DFT results

Formula & Symmetry & System & Theory & Remark & Result \\
\hline
interstitial oxygen in amorphous indium gallium zinc oxide (In:Ga:Zn = 3:1:2) & - & site whose relaxed q = 0 state is a peroxy group, bonds in Å: first O to Zn 1.99, In 2.29 and In 2.36, second O to In 2.15 and 2.48 & DFT (r2SCAN) & a learned potential made the glass; not checked against measurements, and a related check on crystals missed; the RPA puts such levels lower in energy; one site in one model & transition level below conduction band (0/-2) 0.64 eV \\
surface-bound CH3N(CH3)CH2CH2NCH2 on aluminum-terminated Ni2Al3(10-11) & - & - & optB88-vdW//rev-vdW-DF2 & the same calculation in rev-vdW-DF2 missed its lab check on binding energies & harmonic free energy of adsorption at 10 Pa (200 °C) -1.64 eV; harmonic free energy of adsorption at 10 Pa (300 °C) -1.32 eV; harmonic free energy of adsorption at 10 Pa (400 °C) -1.00 eV \\
six-coordinated surface site of ScF3(100) & - & ligand transfer F* + SiCl4 → Cl* + SiFCl3, which hands Cl to a top Sc atom (originally bonded to 6 F), A = 1.62 nm² per surface cell & transition-state theory on r2SCAN+rVV10 & this method missed its lab check on barriers & log10 of the rate of crossing the barrier in s⁻¹ (from the gas at 1 Torr, per free site, 150 °C) 4.1; log10 of the rate of crossing the barrier in s⁻¹ (from the gas at 1 Torr, per free site, 250 °C) 3.4; log10 of the rate of crossing the barrier in s⁻¹ (from the gas at 1 Torr, per free site, 350 °C) 3.0; log10 of the rate constant of crossing the barrier in s⁻¹ (from the adsorbed state, 150 °C) 8.1; log10 of the rate constant of crossing the barrier in s⁻¹ (from the adsorbed state, 250 °C) 8.8; log10 of the rate constant of crossing the barrier in s⁻¹ (from the adsorbed state, 350 °C) 9.2 \\
one HF molecule on free-standing graphene with a trivacancy & - & in the physisorbed state & r2SCAN+rVV10 & the molecule can also react with the sheet & largest displacement of an atom of the sheet 0.01 Å; net spin moment 1 μB \\
a single S adatom on Mo(100) & - & - & r2SCAN+rVV10 & not checked against measurements; the slab's magnetism may be an artefact & adsorption energy from the free atom (negative if bound) -6.965 eV \\
MgCp2 adsorbed on bare cubic TaN(100), distorted & - & not dissociated, surface concentration 0.65E14 cm-2 & r2SCAN+rVV10 & partly dissociated, with a bond stretched by over 18%; the thin slab distorts; the surface is metastable, as it has a lower form & shortest bond from adsorbate C to surface Ta 2.28 Å; largest change in Mg-C bond length on adsorption 1.990 Å; largest change in C-C bond length on adsorption 0.209 Å; largest change in C-H bond length on adsorption 0.033 Å \\
reactant complex of the gas-phase ligand exchange Cu(iPr-amd) + SiH2Cl2 → CuH + SiHCl2N(C(CH3)(NCH(CH3)2))(CH(CH3)2) & - & singlet; iPr-amd: N,N'-diisopropylacetamidinate & r2SCAN-D4//ωB97X-D3(BJ) & not checked against measurements & enthalpy at 298 K relative to the separated reactants -96.5 kJ/mol \\
Si0.5Ge0.5(100)-(2×1):H (one H per dimer atom) & - & etch step (*Ge)2(*GeH)SiH + HCl(g) → (*Ge)(*GeH)SiHCl + *GeH (HCl breaking the Si-Ge back bond), at the Si atom initially bonded to one H (1.49 Å) and three Ge (2.38, 2.39, 2.45 Å), 2.38 Å bond cleaved, 1.22 nm² surface cell & r2SCAN+rVV10 & one random arrangement of the alloy & Si-Cl distance at the transition state (a bond that the reaction forms) 2.89 Å; Ge-H distance at the transition state (a bond that the reaction forms) 1.75 Å; Cl-H distance at the transition state (a bond that the reaction breaks) 1.96 Å; Si-Ge distance at the transition state (a bond that the reaction breaks) 2.83 Å; lower bound on the transition state's imaginary frequency 403 cm-1 \\
hexagonal Re & P63/mmc, hexagonal & free-standing 0.22 nm thick (0001) film, 1 monolayer, 300 K, transport along [11-20] & PBEsol on rescaled r2SCAN geometries & not checked against measurements; the relaxation wasn't fully converged & ballistic conductance per width (Fermi level shifted by -0.2 eV) 11.3 G₀/nm; ballistic conductance per width (Fermi level shifted by -0.1 eV) 11.1 G₀/nm; ballistic conductance per width (Fermi level shifted by +0.1 eV) 10.1 G₀/nm; ballistic conductance per width (Fermi level shifted by +0.2 eV) 9.90 G₀/nm \\
cubic AlSb & F-43m, cubic & Sb on Al's site at the Sb core of the 90° Shockley partial, Burgers vector 1/6⟨112⟩, line along ⟨110⟩, glide plane (111), core structure: glide set, with the double-period reconstruction, one defect per 17.5 Å of line & HSE06 on r2SCAN geometries & the same calculation in r2SCAN missed its lab check in Si & binding energy to the dislocation (positive if they attract, charge 0) 0.99 eV \\
a-InGaZnO (In:Ga:Zn = 2:3:1) & - & O atom (of a hydroxyl; neighbours Zn at 1.94 Å (which has 5 O), In at 2.05 Å (6 O), In at 2.52 Å (6 O); H at 1.004 Å; 1.0 Å from the defect) at interstitial H (charge -1; as a hydroxyl; nearest metals Ga at 2.3 Å, Zn at 2.5 Å, In at 2.6 Å, Ga at 3.1 Å and In at 3.1 Å) & LAK ΔSCF on r2SCAN geometries & a learned potential made the glass; metals trap two of the electrons, and in HSE06 such forms are almost never as stable as charge +1; includes a lasting rearrangement of the glass; without the cell's charged background, about 0.2 eV higher per unit of positive charge & core-level O 1s binding-energy shift (relative to its element's mean in the defect-free film) 1.19 eV \\
Mg3CdTe4 & P-43m & Bi on Mg's site, an ordered alloy & r2SCAN+rVV10 with HSE06 band edges & spin-orbit coupling matters here, and is left out; the host's gap may be too narrow & transition level above valence band (+1/0) 1.88 eV; transition level below conduction band (+1/0) 0.87 eV; transition level above valence band (0/-1) 2.38 eV; transition level below conduction band (0/-1) 0.37 eV \\